{"compound": "tetragonal KS8", "space_group": "I4/mmm", "method": "HSE06", "lowest optical phonon at the zone centre (negative if imaginary) [cm⁻¹]": -569.4}
{"compound": "InVO4-V", "system": "-1.5% (001) biaxial strain", "method": "PBEsol", "lowest optical phonon at the zone centre (negative if imaginary) [cm⁻¹]": 81.60, "mean electronic relative permittivity": 6.968, "long-wavelength refractive index (mean over directions)": 2.640}